DFT results

With r2SCAN, we obtain for interstitial H in amorphous Ga-Zn oxide (Ga:Zn = 1:5) (charge +1, as a hydroxyl whose O is bonded to Zn at 1.92 Å, Zn at 2.07 Å, Zn at 2.09 Å, with the next O 1.76 Å from H) (remark: a learned potential made the glass; this method's wavenumbers just missed their lab check) a harmonic wavenumber of the O–H stretching mode of 3135 cm-1, an O–H bond distance of 0.997 Å and a Bader charge on H of 0.62 e.